First-principles data

Within r2SCAN-D4//ωB97X-D3(BJ), the gas-phase dissociative ionization e⁻ + VO(OiPr)3 → VO(OiPr)2 + OiPr⁺ (rearranged) + 2 e⁻ (remark: not checked against measurements) is found to have a thermodynamic threshold (T = 0 K) of 9.61 eV. Within r2SCAN-D4//ωB97X-D3(BJ), the I⁻ + ScI(OH)⁺ ion-pair channel of gas-phase ScI2(OH) under electron impact (remark: not checked against measurements) is found to have a thermodynamic threshold (T = 0 K) of 7.20 eV. Within ωB97M-V//ωB97X-D3(BJ), the gas-phase negative-ion formation process AlCl + e⁻ → Cl + Al⁻ (remark: not checked against measurements) is found to have a thermodynamic threshold (T = 0 K) of 4.98 eV. the gas-phase dissociative electron attachment e⁻ + GaMe(AsH3) → Ga(AsH3)⁻ + CH3 was studied in r2SCAN-D4//ωB97X-D3(BJ) (remark: not checked against measurements), where its thermodynamic threshold (T = 0 K) equals 1.73 eV.